Simulation summary

| Crystal | Space group | Case | Functional | Remark | Result |
|---|---|---|---|---|---|
| zinc blende Al0.67Sc0.33N with Ca on 4.17% of the cation sites and Ti on 4.17% of the cation sites | - | stress-free, one quasi-random Al28Sc16Ti2Ca2N48 cell | r²SCAN+rVV10 | - | effective coordination of Al atoms 4.0; average bond length of Al 1.916 Å; effective coordination of Sc atoms 4.0; average bond length of Sc 2.074 Å; effective coordination of Ca atoms 4.0; average bond length of Ca 2.255 Å |
| reaction Rh(cod)(Cp)* → Rh(cod)* + (Cp)* on Rh(111) precovered with 5.7 NH per nm² | - | 1.57 nm² cell, cod: 1,5-cyclooctadiene | harmonic transition-state theory on RPBE//rev-vdW-DF2 | the barrier may be too high, as the path starts above the reactants' lowest state; a lower path may have been missed; may be too fast, as any rise to the separated fragments isn't counted | log10 of the unblocked reaction probability per gas-surface encounter at 300 °C (no blocking by the layer) -34.4 |
| Sb_5 cluster on the clean TaC(100) surface | - | unreacted with the surface | r²SCAN+rVV10 | this method missed its lab check | energy of the non-flat (heaped or upright) geometry referenced to the flat-lying geometry 0.53 eV |
| HfZrO4 | P21 | Zn on Hf's site, an ordered alloy | r²SCAN with HSE06 band edges | - | zero-phonon transition energy for electron capture by the q = +2 defect 4.29 eV; Franck-Condon shift dFC for capture of an electron by a center of charge +2 2.96 eV; photoluminescence linewidth at 300 K for recombination of a conduction-band electron with the defect in charge state +2 1.15 eV |
| Cl substituting for Ni at the coincidence interface of NiAl(110) with N-terminated wurtzite AlN(000-1) | - | one solute atom per 0.93 nm², matched at 8:11 surface cells, rotated by 12.4°, AlN strained by 3.7% and -2.7% | RPBE | not checked against measurements; an idealized interface, with no sites tried inside the AlN; the solute relaxes over 1 Å off that site | energy of the solute at its most stable segregation site minus that on a substitutional site in bulk NiAl -2.99 eV |
| hydroxylated α-cristobalite SiO2(101) (single silanols, 4.9 OH/nm²) | - | band of the antisymmetric C-H stretch of CH3 bonded to Al (2 modes per cell) at the reacting site after the step O-SiMe3* + AlMe2(OiPr) → O-AlMe(OiPr)* + SiMe4 (earlier: SiMe3(NMe2) binds at O-H and loses NMe2 as HNMe2), 1.6 nm² cell | rev-vdW-DF2 | such values missed their lab check in r2SCAN+rVV10; the product may have lower forms | intensity-weighted band centre (harmonic) 2997 cm^-1 |
| In-Ga-Zn oxide (amorphous, 3:1:1 metal atomic ratio) | - | O atom (of a hydroxyl; neighbours Ga at 1.88 Å (which has 4 O), Ga at 2.02 Å (5 O); H at 0.975 Å; 0.97 Å from the defect) at interstitial H (charge -1; as a hydroxyl; nearest metals Ga at 2.4 Å, Ga at 2.4 Å, In at 3.0 Å, In at 3.0 Å and Zn at 3.3 Å) | HSE06 ΔSCF on r²SCAN geometries | a learned potential made the glass; metals trap two of the electrons, and in HSE06 such forms are almost never as stable as charge +1; includes a lasting rearrangement of the glass; without the cell's charged background, about 0.2 eV higher per unit of positive charge | O 1s BE shift vs. mean O BE of the defect-free film 1.17 eV |
| gas-phase oxidative insertion of Rh(Me-amd)(CO) into HBr to form RhH(Me-amd)Br(CO) | - | Me-amd: N,N'-dimethylacetamidinate | ωB97X-D3(BJ) | - | Rh Hirshfeld charge (product) 0.38 e |
| amorphous indium-gallium oxide (3:1 In:Ga) | - | O atom (neighbours In at 2.07 Å (which has 4 O), Ga at 2.11 Å (6 O), In at 2.17 Å (6 O), In at 2.21 Å (5 O)), defect-free, quenched sample 7, 1 eV broadening, energy scale calibrated to ZnO's measured peak | LAK with a full core hole on r²SCAN geometries | such values missed their lab check; a learned potential made the glass | oxygen K-edge XAS onset (0.25 Mb cross-section threshold) 531.75 eV; center of gravity of the O K-edge absorption from 528 to 548 eV 538.31 eV; O K-edge XANES peak energy (peak 1 of 4) 533.7 eV; hν at the 2nd of 4 O K-edge absorption maxima 535.7 eV; photon energy at the 3rd of 4 O K-edge absorption maxima 538.8 eV; O K-edge XAS peak position (4th of 4 peaks) 543.6 eV |
| pristine (001) facet of m-HfO2 | - | O atom (bonded to H and C, and to Hf of the surface; donating an H bond to O) of intact adsorbed hexafluoroacetylacetone (enol), coverage 0.95 per nm² | r²SCAN ΔSCF on r²SCAN+rVV10 geometries | not checked against measurements; the surface is metastable, as it has a lower form; at best metastable, as a reacted form is lower; a bond of the surface opens | ΔEB O 1s vs. gas-phase Hhfac O bonded to H and C -1.97 eV; initial-state part of the O 1s shift (relative to O bonded to H and C in gaseous Hhfac) -0.25 eV; final-state (screening) part of the O 1s shift (relative to O bonded to H and C in gaseous Hhfac) -1.72 eV |
| fluorinated α-Al2O3(0001), θ(F) = 10.2 nm⁻² | - | reaction Al(acac)* + F* + Hacac(g) → Al(acac)2* + HF(g) at a top Al atom (originally bonded to 3 F and 3 O), in a rebuilt form of the surface, 1.37 nm² cell | HSE06-D3(BJ)//r²SCAN+rVV10 | not checked against measurements; crowded by its periodic images; the surface has many rebuilt forms, and lower ones may exist | reaction energy of ligand uptake -0.54 eV |
| Si vacancy near the interface of a SiO2 layer on 4H-SiC(11-20) | - | 2.3 Å into the 4H-SiC from interface 1, at a site bonded to 4 C | TASK | one site in one model; the defect moves or rebonds away from this site; its rebonding leaves an atom further out short of a bond; the same calculation in HSE06 missed its lab check | +2/+1 CTL referenced to the 4H-SiC VBM 0.84 eV |
| an As vacancy near the interface of Al2O3 on Ga-terminated GaAs(001) | - | 1.7 Å into the GaAs from interface 1, the upper cation-terminated (001) face of GaAs against Al2O3, at a site bonded to 4 Ga | HISS | one site in one model; one charge is only metastable; the defect moves or rebonds away from this site; includes a wider rearrangement of the stack; not converged with the cell's size; the same calculation in HSE06 missed its lab check | +3/+2 trap level above the GaAs valence band edge -0.42 eV; -1/-2 trap level above the GaAs valence band edge 1.76 eV |
| a single Ti adatom on Pd(100) | - | - | RPBE | the same calculation in r2SCAN+rVV10 missed its lab check on metal adatoms; the adatom is metastable, as it's lower once it enters or rearranges the surface; the program warned about an electronic state; the slab's magnetism may be an artefact | adsorption energy relative to the free atom (negative = bound) -6.397 eV |
| amorphous InGaZnO4 (cooled at 270 K/ps) | - | O atom (neighbours Ga at 1.84 Å (which has 4 O), Zn at 1.99 Å (4 O), Zn at 2.04 Å (4 O); 1.84 Å from the defect) at an O vacancy with one H 4.0 Å away (charge +1; as H on metal; the missing O was bonded to 1 In and 2 Zn; the metals nearest to the vacant site are Zn at 1.8 Å, In at 2.2 Å, Zn at 2.3 Å, In at 2.8 Å and Ga at 3.1 Å) | HSE06 ΔSCF on r²SCAN geometries | not checked against measurements; a learned potential made the glass; includes a lasting rearrangement of the glass; without the cell's charged background, about 0.2 eV higher per unit of positive charge | O 1s BE shift vs. mean O BE of the defect-free film 0.01 eV |
| H2_ads → 2 H_ads on Mo(110) (preadsorbed acac, 1.7 nm⁻²) | - | 1.75 nm² cell, acac: acetylacetonate | r²SCAN+rVV10//rev-vdW-DF2 | the same calculation in rev-vdW-DF2 missed its lab check on clean surfaces' barriers; the search may have missed a lower arrangement of the layer; the clean surface's cell may differ in width | change in transition-state energy from the clean surface, with both energies relative to the gas 0.04 eV |
| gallium nitride | - | P at the N position adjacent to Mn at the Ga position, charge +1, spin 3/2, about Cs symmetry, nucleus: N with 1 Mn at 1.89 Å and 3 Ga at 1.98 to 1.99 Å, 1.89 Å from the atom with the most spin | DD-PBE0 on HSE06 geometries | - | isotropic part of the nitrogen-14 hyperfine tensor -3.71 MHz; dipolar hyperfine coupling T of ¹⁴N (A∥ = A_iso + 2T) -2.35 MHz; ¹⁴N nuclear quadrupole coupling constant 1.03 MHz; local spin population from Voronoi analysis -0.060 electrons |
| monoclinic zirconium dioxide | P21/c, No. 14 | Cr at the Zr position, charge +1, spin 1/2, about C1 symmetry, nucleus: Cr with 6 O at 1.62 to 2.28 Å, part of the defect and with the most spin | r²SCAN on HSE06 geometries | transition-metal guests' couplings missed their lab check; the orbital term is left out, and may be large; in a test radical the isotropic part was over 25% off the all-electron value | axial part (A∥ − A_iso)/2 of the ⁵³Cr hyperfine tensor 25.3 MHz |
| amorphous indium-gallium oxide (1:2 In:Ga) | - | O atom (bonded to 2 In and 2 Ga; 3.10 Å from the defect) at interstitial H (charge -1; as a hydroxyl; nearest metals Ga at 2.4 Å, Ga at 2.4 Å, Ga at 2.5 Å, In at 2.6 Å and Ga at 3.1 Å) | HSE06 on r²SCAN geometries | such values missed their lab check; a learned potential made the glass; metals trap two of the electrons, and in HSE06 such forms are almost never as stable as charge +1; includes a lasting rearrangement of the glass; the sign means little, as η is near 1 | C_Q (e²qQ/h) of ¹⁷O -3.57 MHz |
| Mg on Ga's site with added H near the interface of Si3N4 on the polar faces of GaN | - | 0.9 Å into the GaN from interface 1, the Ga face, (0001), of GaN against Si3N4 | HSE | one site in one model; its depth differs with its charge; not checked against measurements | E_bind(H) referenced to H interstitial 4.9 Å deep in GaN, EF at valence-band maximum of GaN, positive for binding 0.99 eV; ΔEb (positive if bound) with respect to H_i 4.9 Å deep in the GaN, EF at midgap(GaN) 1.99 eV; H binding energy, interstitial reference 4.9 Å into the GaN (positive = bound), n-type limit with EF at the GaN CBM 1.99 eV |
| aluminum nitride | - | Ti at the Al position adjacent to Sc at the Al position, charge 0, spin 1/2, about Cs symmetry, nucleus: Al with 4 N at 1.87 to 1.90 Å, 3.16 Å from the atom with the most spin, mean of 2 alike | r²SCAN on HSE06 geometries | - | quadrupole coupling constant CQ(²⁷Al) 1.72 MHz; local spin population from Voronoi analysis 0.004 electrons |
| Si-Si scission by F⁻(aq) (Si model cluster: SiF3-Si(OH)3) | - | 3 further explicit waters, etchant at 1 mol/L, associative path | ωB97M-V/SMD//B3LYP-D4 | this method missed its lab check | electronic energy of the fourth transition state relative to the separated reactants (Si-O forms and H transfer) -35.0 kJ/mol; electronic energy of the fourth intermediate relative to the separated reactants (with the bond broken and a new group on the center) -76.3 kJ/mol; electronic energy of the fifth transition state relative to the separated reactants (2 H transfers) -45.2 kJ/mol; electronic energy of the exit-channel complex relative to the separated-reactant asymptote -249.2 kJ/mol |
| *NH2 + *O → *NH + *OH on Ir(100) | - | - | harmonic transition-state theory on RPBE//rev-vdW-DF2 | a lower minimum lies just before the saddle | log10 of the forward reaction rate per site in s⁻¹ at unit coverages and 200 °C 9.7; log10 of the forward reaction rate per site in s⁻¹ at unit coverages and 300 °C 10.2; log10 of the forward reaction rate per site in s⁻¹ at unit coverages and 400 °C 10.6 |
| germanium | - | F in an interstitial position adjacent to substitutional C, at the measured lattice, charge +1, Cs symmetry, local vibrational mode: the 3rd highest of 4, mainly a stretch of Ge-F | HSE | - | harmonic vibrational frequency (64-site supercell, single k-point) 499 cm^-1 |